Calculated properties

HSE06 hybrid DFT gives TiCr2Te6 [C2/m, No. 12] a calculated E_gap of 0.00 eV.

HSE06 hybrid DFT gives berlinite (AlPO4) [P3121] a calculated E_gap of 7.71 eV. In the lab, AlPO4 (phase not stated) shows an optical gap of 8.1 eV.

GW (G₀W₀@r2SCAN) gives TeSe5 [C2, No. 5] a calculated E_gap of 1.37 eV.

r2SCAN+rVV10 gives NiPdTaTe3 [P21/m] a calculated E_gap of 0.00 eV.